Computed values

Intact adsorbed SiH2(NMe2)2 on surface-hydroxylated m-HfO₂(1̄11) (2.3 OH_t and 2.3 OH_br per nm²) (θ = 0.76 nm⁻²) was studied in r2SCAN on r2SCAN+rVV10 geometries (remark: a bond of the surface opens), where its change in the vacuum energy level from the adsorbate-free to the adsorbate-covered surface equals -0.32 eV.
Within r2SCAN on r2SCAN+rVV10 geometries, the adsorbed product of the step O-SiH2(SiH3)* + O3 → O-SiH(SiH3)(OOOH)* (earlier: Si3H8 binds at O-H and loses SiH3 as SiH4) on OH-terminated α-cristobalite SiO₂(101) bearing 4.9 single Si–OH groups per square nanometer (θ = 0.61 nm⁻²) (remark: the product may have lower forms) is found to have a change in the vacuum energy level from the adsorbate-free to the adsorbate-covered surface of 0.06 eV.
Within r2SCAN on r2SCAN+rVV10 geometries, intact adsorbed Zr(NMe2)4 on Si(100)-(2×1), with one NH2 and one H on each dimer, and every NH2 on the same side of the row (coverage 0.85 per nm²) is found to have a change in the vacuum energy level from the adsorbate-free to the adsorbate-covered surface of 0.23 eV.
Reacted HCl (split into Cl (on Zn) and H (on O)) on fluorinated wurtzite ZnO(10-10), with 11.9 F per nm² (coverage 0.75 per nm²) was studied in r2SCAN on r2SCAN+rVV10 geometries (remark: the surface is metastable, as it has a lower form; other products may be lower), where its change in the vacuum energy level from the adsorbate-free to the adsorbate-covered surface equals -0.34 eV.